r2SCAN meta-GGA gives Cu3BiSe4 in Pmm2 a lattice constant a of 4.040 Å, a lattice constant b of 8.233 Å, a lattice constant c of 5.638 Å, a density of 6.336 g/cm³, a mean distance to the nearest neighbour of 2.437 Å and a mean distance from Bi to its 4 nearest neighbours of 2.799 Å. DFT (PBEsol) predicts that a (110) slab of Hf2NbAg in P4/mmm (4.8 Å thick layer) has a work function of 4.12 eV.